formula  symmetry  system  method  remark  energy of substitution [eV]
ZrAgAl  P6$_3$/mmc  substitutional Hg on the Al site, site fraction 1/12  SCAN+rVV10  doubtful: it includes the strain energy of another functional's geometry  0.52
Ti$_2$Pt$_9$In  P4/mmm  substitutional Mo on the Ti site, site fraction 1/4  PET-OMat-S (machine-learned potential)  -  2.77
Y$_5$Ru$_2$Ga  Fmmm  substitutional In on the Ga site, site fraction 1/4  N12  doubtful: it includes the strain energy of another functional's geometry  0.22
Ba$_2$SrPd$_4$Bi$_3$  C222  substitutional Pb on the Bi site (5-fold site), site fraction 1/9  GGA-PBEsol  -  0.39
La$_3$Sc$_2$Ge$_3$  P6$_3$/mcm  substitutional Lu on the Sc site, site fraction 1/8  r²SCAN  -  -0.05
MgRuAs  P4/nmm  substitutional Mn on the Ru site, site fraction 1/8  PET-OMat-S (machine-learned potential)  -  0.30
chalcopyrite AgInS$_2$  I$\bar{4}$2d  substitutional Ti on the Ag site, site fraction 1/8  GGA-PBEsol  -  -0.30
Sr$_2$CrN$_3$  P$\bar{1}$  substitutional Ba on the Sr site (site 1 of 2), site fraction 1/12  optPBE-vdW  doubtful: it includes the strain energy of another functional's geometry  0.38